- monoclinic AmCrOS2 [C2/m, monoclinic]: r2SCAN shifted to the HSE06 gap direct-transition absorption onset at α = 10 × 10⁴ cm⁻¹ 1.82 eV
- perovskite VErO3: HSE06 (remark: 4f levels left out) computed E_gap 2.44 eV
- SrCu3Sn4O12 [Im-3], at 300 K: r²SCAN phonon thermal conductivity 14 W/m·K, κph with boundary scattering for 100 nm grains 7.7 W/m·K, lattice component of thermal diffusivity 5.1 mm²/s
- HfP2 [Pnma], electrons: r2SCAN + SOC (remark: The undoped crystal's own electrons and holes change the coefficient by 10 μV/K or more up to 10²¹ per cm³ at 300 K, up to 10²¹ at 600 K and up to 10²¹ at 900 K, and the second set's often at heavier doping and lower temperature too. Those values, of which some even have their sign reversed, hang on the overlap, and on giving electrons and holes the same relaxation time. r2SCAN can close a real gap. HSE06 gives these bands no gap) (PF/τ)_max (300 K) 0.53 ×10¹⁰ W/(m K² s)
- BaTeSe [Imm2], electrons: HSE06 + SOC thermopower at 600 K for a doping level of 1e+19 cm⁻³ -8 μV K⁻¹, thermopower at 600 K for a doping level of 1e+21 cm⁻³ 0 μV K⁻¹
- tetragonal Al5AgTe8 [P-42m, tetragonal]: r2SCAN + SOC (remark: The undoped crystal's own electrons and holes change the coefficient by 10 μV/K or more up to 10¹⁸ per cm³ at 900 K, and the second set's often at heavier doping and lower temperature too. Those values hang on the gap, and on giving electrons and holes the same relaxation time. r2SCAN usually makes a gap too narrow. HSE06 gives these bands a gap of 1.63 eV) Seebeck coefficient along a at zero doping and T = 600 K -92 μV K⁻¹, Seebeck tensor component Scc at 600 K without doping -1190 μV K⁻¹
- trigonal Bi2CaBa3O9 [P-3m1, trigonal]: HSE06 + SOC Seebeck coefficient S of the undoped material at 900 K -614 μV K⁻¹
- NpHBr6 [C2/m]: r2SCAN+rVV10 shifted to the HSE06 gap direct-transition absorption onset at α = 10 × 10⁴ cm⁻¹ 2.54 eV
- La3IrIn [P21/m]: r²SCAN main component Vzz of the EFG tensor at Ir -40.7 ×10²¹ V/m², EFG asymmetry parameter η at the Ir site 0.14, Ir quadrupolar coupling magnitude 803 MHz, highest nuclear quadrupole resonance frequency of iridium 403 MHz
- monoclinic As2TeSe2 [C2/m, monoclinic], F atom occupying a Se lattice site (F(Se)), 4i, frac. coords. 0.14 0 0.97, growth conditions minimizing the defect's E_form: r2SCAN+rVV10 with HSE06 band edges ΔHf (EF = E_VBM + Eg/2) 0.83 eV
- tetragonal Al6MnTi [P4/mmm, tetragonal]: r2SCAN + SOC magnetocrystalline anisotropy coefficient -0.068 MJ/m³, magnetic anisotropy ΔE -0.051 meV per magnetic atom
- monoclinic strontium gallate [P21, monoclinic], Mg atom occupying a Ga lattice site (Mg(Ga)), 2a position (0.29, 0.33, 0.81), optimal growth conditions for forming this defect: r2SCAN with HSE06 band edges ΔHf (EF = E_VBM + Eg/2) 1.36 eV
- Nb2Au [Fmmm], 197Au Mössbauer spectrum: r²SCAN Au Mössbauer ΔEQ -2.12 mm/s, main component Vzz of the EFG tensor at Au -18.7 ×10²¹ V/m², EFG asymmetry parameter η at the Au site 0.67
- orthorhombic FeCoS2 [Aem2, orthorhombic]: r2SCAN+rVV10 single-axis rms displacement u_rms (Co, 0 K) 0.047 Å, single-axis rms displacement u_rms (Fe, 0 K) 0.046 Å, single-axis rms displacement u_rms (S, 0 K) 0.052 Å
- orthorhombic IrSbS [Pbca, orthorhombic], Sb vacancy (V(Sb)): HSE06 (0/-) level relative to the valence band maximum 1.04 eV, (0/-) level's depth below the conduction band minimum 1.04 eV, (-/2-) level relative to the valence band maximum 1.32 eV, (-/2-) level's depth below the conduction band minimum 0.76 eV, (2-/3-) level relative to the valence band maximum 1.89 eV, (2-/3-) level's depth below the conduction band minimum 0.19 eV
- monoclinic FeMgLa2O6 [C2/m, monoclinic]: r2SCAN+U CB effective density of states at 300 K 2.7e+21 cm⁻³, 300 K effective density of valence-band states NV 9.6e+20 cm⁻³
- Fm-3m ThN(111) on Fm-3m PbSe(100): r2SCAN+rVV10 with HSE06 band edges (remark: this method failed a lab check: a barrier's change between two metals on one substrate) n-type Schottky barrier -0.02 eV, p-type Schottky barrier 0.18 eV
- rhombohedral BiSb3Te6 [R-3m, rhombohedral], electrons: r2SCAN + SOC (remark: The undoped crystal's own electrons and holes change the coefficient by 10 μV/K or more up to 10¹⁸ per cm³ at 300 K, up to 10¹⁹ at 600 K and up to 10²⁰ at 900 K, and the second set's often at heavier doping and lower temperature too. Those values, of which some even have their sign reversed, hang on the gap, and on giving electrons and holes the same relaxation time. r2SCAN usually makes a gap too narrow. HSE06 gives these bands a gap of 0.14 eV) (PF/τ)_max (900 K) 34 ×10¹⁰ W/(m K² s)
- AgNi2TeO6 [P1]: r2SCAN+U Te a-axis RMS displacement at 298 K 0.056 Å, rms displacement u_rms of Te along [010] at T = 298 K 0.057 Å, rms displacement of Te along c at 298 K 0.058 Å, O a-axis RMS displacement at 298 K 0.077 Å, rms displacement u_rms of O along [010] at T = 298 K 0.077 Å, rms displacement of O along c at 298 K 0.080 Å
- tetragonal Ga2Rh4FeSc [P4/mmm, tetragonal]: r2SCAN + SOC magnetocrystalline anisotropy coefficient 0.22 MJ/m³, magnetic anisotropy ΔE 0.16 meV per magnetic atom
- SrYAuTe3 [P21/m]: HSE06 + SOC intrinsic Seebeck coefficient along the least conductive principal axis at 900 K -5 μV K⁻¹
- monoclinic tungsten(VI) oxide [P21/c, monoclinic], interstitial W (W(i)), at the allowed chemical potentials that minimize its formation energy: r2SCAN with HSE06 band edges (remark: further charges may be stable) ΔHf (EF = E_VBM + Eg/2) -5.78 eV
- rhombohedral Pt2Ni3 [R-3m, rhombohedral]: r²SCAN abs. cross section per particle volume (small sphere in water, 400–700 nm) 14 μm²/μm³, abs. cross section per particle volume (small sphere in water, 700–1350 nm) 2.8 μm²/μm³
- tetragonal ordered CuIn0.5Ga0.5Se2 [I-42m, tetragonal], holes: HSE06 + SOC thermopower at 600 K for a doping level of 1e+18 cm⁻³ 611 μV K⁻¹, thermopower at 600 K for a doping level of 1e+19 cm⁻³ 414 μV K⁻¹, thermopower at 600 K for a doping level of 1e+20 cm⁻³ 231 μV K⁻¹, thermopower at 600 K for a doping level of 1e+21 cm⁻³ 103 μV K⁻¹
- orthorhombic RhNi4La [Cmmm, orthorhombic]: r²SCAN spin-wave stiffness 401 meV Å², exchange stiffness parameter 4.1 pJ/m
- orthorhombic AuPdRhHf [Pmmm, orthorhombic]: r²SCAN main component Vzz of the EFG tensor at Au 9.62 ×10²¹ V/m², EFG asymmetry parameter η at the Au site 0.95
- orthorhombic VOTe [Pmmn, orthorhombic]: r²SCAN Curie–Weiss θ 201 K
- MgSn2O5 [Cmcm], Sb on Sn's site, in the growth that favours it most: r2SCAN with HSE06 band edges (remark: further charges may be stable) ΔHf (EF = E_VBM + Eg/2) -0.88 eV
- ErPtGe2 [Immm]: r²SCAN main component Vzz of the EFG tensor at Pt 5.77 ×10²¹ V/m², EFG asymmetry parameter η at the Pt site 0.79
- CeIrAl [Pnma]: r²SCAN main component Vzz of the EFG tensor at Ir 41.7 ×10²¹ V/m², EFG asymmetry parameter η at the Ir site 0.03, Ir quadrupolar coupling magnitude 823 MHz, highest nuclear quadrupole resonance frequency of iridium 411 MHz
- monoclinic NpCl3F [C2/m, monoclinic]: r2SCAN+rVV10 energy per unit area required to peel a layer from the bulk 14.5 meV/Å², exfoliation energy per atom 64 meV atom⁻¹, exfoliation energy without layer relaxation 19.6 meV/Å², ionization potential (IP) of the isolated layer 7.29 eV
- MnGe2F6 [C2/c]: r2SCAN + SOC Mn orbital moment for magnetization along [1 0 0.93] 0.001 Bohr magnetons, μ_orb of Mn (spins ∥ b) 0.002 Bohr magnetons